Simulation summary

compound  space group  theory  remark  mixing enthalpy with respect to C2/m CuGaBr₄ and C2/m CuGaI₄ [meV/atom]
GaCuI₂Br₂  C2/m, No. 12  PET-OMAD-S (machine-learned potential)  doubtful: it includes the strain energy of another functional's geometry  4.574